Crystal; Case; Theory; Remark; Result
amorphous InGaZnO4 with 6.9 OH per nm²; "reaction O-H* + HfCl4 → O-HfCl3* + HCl at a full inhibitor layer of butanethiol (bound by BuSH + OH* → C4H9S* + H2O; 5.2 per nm²), 1.16 nm² cell"; rev-vdW-DF2//r²SCAN+rVV10; "not checked against measurements; a higher saddle may lie on the way; from a constrained structure, not a true saddle; one patch of a glass that a learned potential made; the slab has a lower form; the true top may be higher"; "ΔE_TS (vs. separated reactants) 0.84 eV; activation energy E_a referenced to the adsorbed state 1.03 eV; inhibitor-induced shift in transition-state energy (inhibited minus uninhibited surface, each at its best site) 2.28 eV"
NH3 adsorbed on hydroxylated α-cristobalite SiO2(101) with 4.9 single Si–OH groups per nm²; coverage 0.61 per nm², intact; RPA@PBEsol//r²SCAN+rVV10; the same calculation in CCSD(T)-corrected RPA+rSE missed its lab check; adsorption energy E_ads (negative = exothermic) -0.58 eV